DFT results

DD-RSH-CAM predicts that Hf-site Lu in cotunnite hafnium oxide (1 in 8) has a total magnetization of the cell of 1 μB.

rVV10 predicts that Zr3VSe8 (R-3m) has a heat of formation of -1.09 eV per atom.

HLE17 predicts that Br-site Te in NaBrF2 (P63/mmc) (1 in 8) (remark: doubtful: the cell's symmetry or starting geometry may have kept it from a lower structure) has a total magnetization of the cell of 1.03 μB.

PBEsol gives the (010) surface of FeCo6Ga5 (Cmmm) (12.1 Å film) a net magnetization of 0.46 Bohr magnetons per atom.

HSE12s+SOC predicts that the (001) surface of SrGeN2 (P21/c) (10.5 Å film) has a calculated Eg^dir of 2.553 eV.

HSE06 gives C-site P (site 4 of 6) in Sn3Si5C6Ge2 (P1) (1 in 12) (remark: doubtful: the cells may differ in a second way, such as a distortion that only some of them made, so their differences needn't come from the stated change) a substitution energy of 0.71 eV.

r²SCAN+SOC predicts that the (010) surface of Hf2NbWC4 (C2/m) (7.9 Å film) has a work function Φ of 3.54 eV.

LDA predicts that the (10-10) surface of Fe2Co3Ga (P-3m1) (10.3 Å film) (remark: doubtful: it includes the strain energy of another functional's geometry) has a surface energy σ of 3.19 J/m².

HSE06 gives the (001) surface of RbMnO4 (Pnma) (11.4 Å film) a mean NN distance of 1.814 angstrom, a vertical distance between the film's topmost and bottommost nuclei of 10.84 angstrom and a minimum interatomic distance of 1.566 angstrom.

PBEsol gives WCo2Pt (Cmcm) a heat of formation of -0.21 eV per atom.

PET-OMat-S (machine-learned potential) predicts that the (100) surface of SrYSe2F (P4/nmm) (8.1 Å film) has a surface energy σ of 0.56 J/m².

r2SCAN predicts that neutral antisite Zr on the Ag sublattice in Zr4Ag (I4/mmm) (25-atom cell) has a N(E) within ~0.4 eV of EF of 1.154 states/eV per atom.

r²SCAN+SOC gives Ca2LaAg2Ge2 (R-3m) a N(E) within ~0.2 eV of EF of 0.304 states/eV per atom.

LDA predicts that LiCuRuBr6 (R3) has a heat of formation of -0.87 eV per atom.

r²SCAN+rVV10 predicts that Cd substituting for Ga in AgGaP2Se6 (P-31c) (1 in 4) has a calculated largest energy gap near the Fermi level of 0.544 eV and a calculated E_LUMO − E_HOMO of 0.000 eV. When undoped AgGaP2Se6 (α, orthorhombic, Pbca) is measured, the band gap is 2.6 eV.

LDA predicts that LiCu3AgZn4 (Imm2) (remark: doubtful: it includes the strain energy of another functional's geometry) has an E_mix (ref. LiAg4Zn4 and LiCu4Zn4, both I4/mmm) of 16.87 meV/atom.

MACE-MPA-0 (machine-learned potential) gives the neutral Se vacancy in MnHgSe2 (P63/mmc) (32-atom cell, from the pure elements) a ΔEf of 1.16 eV.

PBEsol+D3(BJ) gives the (11-20) surface of InAlO3 (R3c) (7.7 Å film) (remark: doubtful: it includes the strain energy of another functional's geometry) a surface energy σ of 1.97 J/m².

r2SCAN gives Pt-site Hf in L12 CoPt3 (1 in 24) a unit-cell parameter a of 3.883 angstrom, a mean distance between the dopant and its 12 nearest neighbours of 2.757 angstrom and a relative change in volume per atom of 0.987 %.

r²SCAN+rVV10 predicts that Hf substituting for Ta (site 1 of 4) in Ta8Nb2C5 (P-1) (1 in 16) (remark: doubtful: it includes the strain energy of another functional's geometry) has a substitution energy of -0.11 eV.

PBEsol+SOC predicts that Mg2Co3CuO8 (R3m) has a highest spin magnetic moment among all atomic sites of 0.377 μB and a maximum absolute site-resolved orbital moment m_orb of 0.038 μB.

HSE06+D3(BJ) predicts that Cu substituting for Hg in HgAt2 (P42/nmc) (1 in 8) (remark: doubtful: it includes the strain energy of another functional's geometry) has a substitution energy of 1.21 eV.

r2SCAN gives B-site Ge in BaScB2O6 (R-3) (1 in 8) a N(E) within ~0.4 eV of EF of 0.401 states/eV per atom.

rVV10 gives ordered MoSe0.5Te1.5 (Pm) a wavenumber of the lowest-lying optical phonon at the Brillouin zone centre (negative if imaginary) of 93.15 1/cm.